{"compound": "BaMgAg2In2", "space_group": "P-3m1", "method": "HSE06", "volume per atom [Å3/atom]": 27.0}
{"compound": "Cu5In", "space_group": "C2/m", "system": "-1.5% biaxial strain in the (001) plane", "method": "PBEsol", "electronic density of states near the Fermi level (within about 0.2 eV) [states/eV per atom]": 0.312, "energy relative to the unstrained structure [meV per atom]": 4.848, "direction-averaged in-plane stress σ_ip (positive for tension) [GPa]": -4.103}